(100)-oriented tetragonal Na$_{2}$PS$_{4}$Tl surface (space group I-42m, tetragonal), 10.6 Å thick / DFT (PBEsol) / E$_{vac}$ − E$_{VBM}$: 5.50 eV
(001)-oriented orthorhombic Pb$_{3}$S$_{2}$Se surface (space group Immm, orthorhombic), 12.7 Å thick / r2SCAN meta-GGA / E$_{vac}$ − E$_{VBM}$: 4.61 eV
(100)-oriented monoclinic ordered GaP$_{0.6}$As$_{0.4}$ surface (space group C2, monoclinic), 13.1 Å thick / DFT (PBEsol) / E$_{vac}$ − E$_{VBM}$: 4.95 eV
trigonal Hf$_{2}$S$_{3}$Se$_{3}$Zr (space group P31m, trigonal), nanosheet, 3L / HSEsol+SOC (remark: doubtful) / E$_{vac}$ − E$_{VBM}$: 6.25 eV
Hf$_{3}$PtS$_{8}$, neutral Pt on the Hf site (PtHf) (site 1 of 2) in a sheet, 36-site supercell / optPBE-vdW / E$_{vac}$ − E$_{VBM}$: 6.48 eV
hexagonal ordered AgBr$_{0.5}$I$_{0.5}$ (space group P6$_{3}$mc, hexagonal), nanosheet, 3L / r²SCAN+D3(BJ) (remark: doubtful) / E$_{vac}$ − E$_{VBM}$: 6.34 eV
(100)-oriented monoclinic Sc$_{2}$Se$_{3}$ surface (space group P2$_{1}$/m, monoclinic), 13.0 Å thick / HISS / E$_{vac}$ − E$_{VBM}$: 7.40 eV
(11-20)-oriented rhombohedral ordered Cd$_{0.4}$Zn$_{0.6}$S$_{0.4}$Te$_{0.6}$ surface (space group R3m, rhombohedral), 4.2 Å thick / HSE06 hybrid DFT / E$_{vac}$ − E$_{VBM}$: 6.17 eV
(10-10)-oriented hexagonal AsCa surface (space group P-62m, hexagonal), 4.5 Å thick / DFT (PBEsol) / E$_{vac}$ − E$_{VBM}$: 2.80 eV
In2NAs (space group Pmc21), (110) surface, 16.9 Å film / HSE06 hybrid DFT / E$_{vac}$ − E$_{VBM}$: 5.26 eV
rhombohedral Br$_{2}$SeSr$_{2}$ (space group R-3m, rhombohedral), nanosheet, 3L / HSE06+D3 / E$_{vac}$ − E$_{VBM}$: 7.37 eV
(100)-oriented tetragonal Ga$_{2}$GeMgN$_{4}$ surface (space group I-42m, tetragonal), 11.4 Å thick / HSE06 hybrid DFT / E$_{vac}$ − E$_{VBM}$: 6.58 eV
CaPb2Br6, S substituting for Br (next to 3 Pb) in a sheet, 1 in 18 / DFT-LDA / E$_{vac}$ − E$_{VBM}$: 6.73 eV
(100)-oriented tetragonal ordered HgSe$_{0.4}$Te$_{0.6}$ surface (space group I-4m2, tetragonal), 9.0 Å thick / TM / E$_{vac}$ − E$_{VBM}$: 5.07 eV
trigonal MgMn$_{2}$O$_{8}$ (space group P-3m1, trigonal), nanosheet, 1-layer-thick film / HSE06+D3 / E$_{vac}$ − E$_{VBM}$: 9.44 eV
(100)-oriented tetragonal LaO$_{2}$TeY surface (space group I4mm, tetragonal), 8.0 Å thick / r2SCAN meta-GGA / E$_{vac}$ − E$_{VBM}$: 2.90 eV
monoclinic MoO$_{4}$Zn (space group C2/c, monoclinic), nanosheet, 2L / vdW-DF-C09 / E$_{vac}$ − E$_{VBM}$: 7.75 eV
(11-20)-oriented trigonal F$_{6}$GaInMn surface (space group P312, trigonal), 10.9 Å thick / r²SCAN+rVV10 / E$_{vac}$ − E$_{VBM}$: 5.98 eV
(110)-oriented monoclinic F$_{8}$NiY$_{2}$ surface (space group C2/m, monoclinic), 11.0 Å thick / HSE06 hybrid DFT / E$_{vac}$ − E$_{VBM}$: 7.78 eV
CuC$_{2}$NH$_{2}$Br, nanosheet / HISS / E$_{vac}$ − E$_{VBM}$: 5.62 eV
(100)-oriented tetragonal AgAl$_{2}$CuS$_{4}$ surface (space group I-42m, tetragonal), 13.3 Å thick / DFT (PBEsol) / E$_{vac}$ − E$_{VBM}$: 5.91 eV
(11-20)-oriented trigonal ordered BaCd$_{0.5}$Zn$_{0.5}$OS surface (space group P3m1, trigonal), 8.2 Å thick / PBEsol+D3(BJ) / E$_{vac}$ − E$_{VBM}$: 4.06 eV
(11-20)-oriented trigonal AsCuMg surface (space group P3m1, trigonal), 8.2 Å thick / HSE06 hybrid DFT / E$_{vac}$ − E$_{VBM}$: 4.32 eV
GeS2 (space group Fdd2), (010) surface, 9.4 Å film / optPBE-vdW / E$_{vac}$ − E$_{VBM}$: 6.41 eV
(100)-oriented orthorhombic O$_{4}$TiV surface (space group Pmma, orthorhombic), 3.8 Å thick / HSE06 hybrid DFT / E$_{vac}$ − E$_{VBM}$: 6.17 eV
GaSe, nanosheet / WC / E$_{vac}$ − E$_{VBM}$: 5.57 eV
CdMgTe$_{3}$Zn, slab model of the (010) surface, thickness t ≈ 9 Å (ordered-cell indices), S substitution at the outermost Te sites / HISS / E$_{vac}$ − E$_{VBM}$: 6.33 eV
SrAg2S2 (space group P-3m1), (0001) surface, 13.8 Å film / DFT (PBEsol) / E$_{vac}$ − E$_{VBM}$: 4.62 eV
(010)-oriented orthorhombic LaN$_{2}$OTa surface (space group Pmc2$_{1}$, orthorhombic), 11.3 Å thick / HSE06 hybrid DFT / E$_{vac}$ − E$_{VBM}$: 5.56 eV
Cd5S4Te (space group I-4m2), (100) surface, 8.5 Å film / r2SCAN meta-GGA / E$_{vac}$ − E$_{VBM}$: 5.51 eV
(100)-oriented tetragonal AlGaSe$_{4}$Sr surface (space group P4/nbm, tetragonal), 11.5 Å thick / TASK / E$_{vac}$ − E$_{VBM}$: 6.43 eV
(010)-oriented monoclinic ordered Ga$_{0.5}$Al$_{0.5}$P$_{0.25}$Sb$_{0.75}$ surface (space group Cm, monoclinic), 6.3 Å thick / DFT (PBEsol) / E$_{vac}$ − E$_{VBM}$: 4.89 eV